Ba5Ge3H (I4/mcm), (112) surface, differently terminated / r2SCAN+rVV10 / surface energy: 0.70 J/m2
Nb3Rh (Pm-3n), (110) surface / r2SCAN+rVV10 / surface energy: 3.16 J/m2
CsWPt5Tl2 (P4/mmm), (001) surface / r2SCAN+rVV10 / surface energy: 0.41 J/m2
AlB2-type scandium diboride (P6/mmm), (0001) surface / PBE / surface energy: 3.23 J/m2
half-Heusler LuPdSb (F-43m), (100) surface, another cut / r2SCAN+rVV10 (remark: may be polar) / surface energy: 1.46 J/m2
L12 CrCo3, (111) surface / PBE / surface energy: 2.40 J/m2
W2NiB2 (Immm), (011) surface, no spin / r2SCAN / surface energy: 3.64 J/m2
B2 ZrRu (Pm-3m), (210) surface / PBE / surface energy: 2.36 J/m2
K7LiSc8Cl16F16 (C2), (110) surface / r2SCAN (remark: perhaps lowered by a distortion) / surface energy: 0.42 J/m2
CaNiGe (Pnma), (001) surface, spin polarisation off / r2SCAN / surface energy: 0.70 J/m2
LaRu3Si2 (P6/mmm), (20-21) surface / PBE / surface energy: 1.65 J/m2
Rb3Cu8S6 (C2/m), (001) surface / PBE (remark: perhaps lowered by a distortion) / surface energy: 0.21 J/m2
CaYGa2 (Pmmn), (001) surface / PBE / surface energy: 0.45 J/m2
Cs2YbI2Br2 (Cmmm), (111) surface / r2SCAN+rVV10 / surface energy: 0.35 J/m2
Pb3O2I2 (C2/m), (201) surface / r2SCAN+rVV10 / surface energy: 0.27 J/m2
BaAuGa (Pnma), (101) surface / r2SCAN / surface energy: 0.43 J/m2
LuNi (Cmcm), (010) surface, no spin / PBE / surface energy: 1.04 J/m2
BaAg (Pnma), (101) surface / r2SCAN / surface energy: 0.45 J/m2
Ca3Ir4Ge4 (I-43m), (411) surface / r2SCAN+rVV10 / surface energy: 1.58 J/m2
Th2Ge2As (I4/mmm), (001) surface / r2SCAN+rVV10 / surface energy: 0.85 J/m2
BaBeSe2 (C2/c), (001) surface / r2SCAN+rVV10 / surface energy: 0.50 J/m2
NaCl-type indium(II) selenide, (331) surface / r2SCAN / surface energy: 0.15 J/m2
antiperovskite La3InN, (111) surface / r2SCAN+rVV10 / surface energy: 1.23 J/m2
NiCuBe2 (Fm-3m), (111) surface, spin polarisation off / PBE / surface energy: 2.12 J/m2